- ordered Ge₀.₅Si₂.₅N₄ in No. 6, neutral N vacancy defect (site 1 of 8), 28-atom host supercell, chemical potentials taken from the elemental phases: GGA-PBEsol (remark: doubtful: it includes the strain energy of another functional's geometry) formation energy 5.55 eV
- AgAlSSe in Cc: MS2 calculated max. energy gap near EF 1.849 eV, calculated ε(lowest unoccupied) − ε(highest occupied) 1.849 eV
- HfZrN2F2 in P-4m2: GGA-PBEsol cell length a 3.625 Å, c 5.129 Å
- Cu in Fm-3m: GGA-PBE cell length a 3.633 Å, calculated density 8.799 g cm⁻³, average nearest-neighbor distance ⟨dNN⟩ 2.569 Å, average bond length from Cu to its 12 closest atoms 2.569 Å; vs measured: a = 3.62 Å (293 K), density 8.92 g/cm³ (fcc, 298 K)
- PdTa2S5Se in Cm, sheet, 1 layer: LDA (remark: doubtful) work function Φ 5.64 eV
- rock-salt TiN in No. 225, neutral Ti vacancy defect, N-rich environment, 32 atoms per supercell: GGA-PBEsol formation energy 0.02 eV
- NaCl-type GdSb, (001)-oriented surface, 12.2 Å thick: MACE-MPA-0 (machine-learned potential) E_surf 0.60 J m-2
- α-GeTe in R3m, neutral Te vacancy, under +1% of biaxial strain in the (0001) plane, 32-atom cell, Te-rich: GGA-PBE (remark: doubtful: it includes the strain energy of another functional's geometry) formation energy 1.88 eV
- In₅AlN₆ in No. 146, neutral N vacancy defect (site 4 of 4), 24-atom host supercell, chemical potentials taken from the elemental phases: GGA-PBEsol formation energy 1.47 eV
- AgPS₃ in No. 12: GGA-PBE enthalpy of formation -0.17 eV per atom
- Mg₂SO in No. 123, Cl atom occupying a S lattice site, doped at 1 in 8, biaxially strained by +0.5% in the (001) plane: GGA-PBEsol (remark: doubtful) substitutional energy 2.27 eV
- ordered SnS₁.₅Se₀.₅ in No. 156: PBE+D3(BJ) cell length a 3.708 Å, c 11.78 Å
- ordered Sn₀.₅Si₀.₅O₂ in No. 20: GGA-PBEsol ε(0) 5.5
- TaSiAs in No. 129: r²SCAN enthalpy of formation -0.54 eV per atom
- IrCoGeSi in No. 4, (100)-oriented surface, 4.7 Å thick: GGA-PBE average nearest-neighbor distance ⟨dNN⟩ 2.390 Å, z_max − z_min of the slab's atomic positions 3.138 Å, minimum atomic pair distance r_min 2.368 Å
- HfZrTiN₃ in No. 156, P atom occupying a N lattice site (next to 3 Ti and 3 Zr), on 1 of 12 sublattice sites: LAK electronic density of states near the Fermi level (within about 0.4 eV) 0.331 states/eV per atom
- Al2S3 in R-3c, (0001) surface, 10.9 Å film: PBE0@PBE electron affinity 5.07 eV
- rhombohedral AlLaO₃, neutral Al vacancy defect, 40-atom host supercell, chemical potentials taken from the elemental phases: SevenNet-l3i5 (machine-learned potential) formation energy 11.23 eV
- Cr2TiS4 in C2/m, (001) surface, 15.8 Å film: r²SCAN+rVV10 net magnetization 0.87 μB per atom
- MgZr₂O₅ in No. 63, (001)-oriented surface, 15.6 Å thick: SevenNet-l3i5 (machine-learned potential) E_surf 1.36 J m-2
- TeSe5 in C2: GGA-PBEsol enthalpy of formation -0.01 eV per atom
- Mg₂SnSiN₄ in No. 82, Sb atom occupying a Mg lattice site (site 1 of 2), on 1 of 8 sublattice sites: GGA-PBEsol (remark: doubtful) total magnetization of the cell 0.153 μ_B, maximum spin magnetic moment on a single atom 0.031 μ_B
- K₃ClI₂ in No. 12, neutral O interstitial, +2.4% biaxial strain in the (11-20) plane of the ordered structure, 24-atom supercell: LDA calculated max. energy gap near EF 2.134 eV, calculated ε(lowest unoccupied) − ε(highest occupied) 2.134 eV
- TaCu in No. 166, (10-10)-oriented surface, 5.7 Å thick: GGA-PBE electronic density of states near the Fermi level (within about 0.2 eV) 0.912 states/eV per atom